First-principles data

- Ba2ScZrO6 (Fm-3m): r2SCAN O magnetic moment 0.17 μ_B
- MnCoNiSb (F-43m): r2SCAN Mn magnetic moment 3.83 μ_B, Co magnetic moment 1.61 μ_B, Ni magnetic moment 0.55 μ_B, Sb magnetic moment 0.05 μ_B
- LiInWF6 (C2/c): r²SCAN+U W magnetic moment 0.93 μ_B
- W3MoFe8 (P3m1): r2SCAN Mo magnetic moment 0.29 μ_B
- Rb3Tl2US6 (C2/m): r²SCAN+rVV10 Tl magnetic moment 0.07 μ_B, U magnetic moment 0.49 μ_B
- K2CuCl2F2 (Cmce): r2SCAN Cu magnetic moment 0.68 μ_B, Cl magnetic moment 0.07 μ_B, F magnetic moment 0.07 μ_B
- Nb2CoRu5B2 (P4/mbm): r2SCAN Co magnetic moment 2.35 μ_B
- Mo2Fe3Co (P63/mmc): r2SCAN Mo magnetic moment 0.13 μ_B, Fe magnetic moment 2.70 μ_B, Co magnetic moment 1.85 μ_B